Simulation summary

When RbLi₂OCl (P4/mmm) is calculated with r2SCAN, the directional harmonic mean hole mass ⟨1/m<sub>h</sub>*⟩⁻¹ is 1.776 m₀ and the 50th-percentile optical transition energy is 9.295 eV.

When In2GaAlSb2As2 (P1) is calculated with HISS+SOC, the computed VBM–CBM gap is 1.18 eV.

When BaPbF<sub>4</sub> (P4/mmm) is calculated with LDA, the computed lowest direct band-gap energy E<sub>dir</sub> is 4.682 eV.

We ran HSE06 on Sc2TiS4 (Cmmm) (on the lattice of Sc2HfS4) and found that its computed VBM–CBM gap is 0.00 eV.

When K<sub>2</sub>HSI (P2<sub>1</sub>/m) is calculated with r²SCANh, the computed lowest direct band-gap energy E<sub>dir</sub> is 4.719 eV.

When Pb₅SSeTe₃ (R3m) is calculated with LDA, the enthalpy of formation is -0.44 eV per atom.

We ran PET-OMat-S (machine-learned potential) on Nb<sub>2</sub>MoZn (P4/mmm) and found that its lowest Γ-point phonon frequency excluding acoustic modes (imaginary reported as negative) is 126.0 1/cm.

We ran SevenNet-0+D3(BJ) (machine-learned potential) on Ga<sub>4</sub>PAsSb<sub>2</sub> (Pmm2) (ε = +1.5% along [010], all other strain components zero) and found that its lowest Γ-point phonon frequency excluding acoustic modes (imaginary reported as negative) is 50.40 1/cm.

When NiCu3In2 (P-3m1) is calculated with LDA, the V/N is 13.6 Å³/atom.

We ran HSE12s on FePt<sub>2</sub>Sb (I4/mmm) (fixed FeRh<sub>2</sub>Sb cell) and found that its computed VBM–CBM gap is 0.00 eV.

We ran HISS on La2PdCuGe2 (P-6m2) (+2.4% uniaxial strain along [1-100], other dimensions held) and found that its density of states within about 0.2 eV of the Fermi energy is 0.335 states/eV per atom, its strain energy is 6.116 meV per atom and its uniaxial stress (+ tensile, − compressive) is 3.587 GPa.

When PbCrF6 (R-3) is calculated with PBEsol (remark: doubtful), the V/N is 15.3 Å³/atom.

We ran HSE06 on Sc<sub>2</sub>Ag<sub>3</sub> (I4/mmm) and found that its density of states within about 0.4 eV of the Fermi energy is 0.493 states/eV per atom.

We ran HSE06 on Pt<sub>4</sub>ZnGa<sub>3</sub>Ge<sub>4</sub> (P-43m) and found that its density of states within about 0.4 eV of the Fermi energy is 0.280 states/eV per atom.

We ran PET-OMat-S (machine-learned potential) on Ga<sub>5</sub>N<sub>2</sub>P<sub>2</sub>As (R3m) and found that its V/N is 17.6 Å³/atom.

When AgBS<sub>2</sub> (C2/c) is calculated with HSE06+D3, the shortest Ag–X distance (X in the first shell) is 2.422 Å and the longest Ag–neighbour distance in the first coordination sphere is 2.422 Å.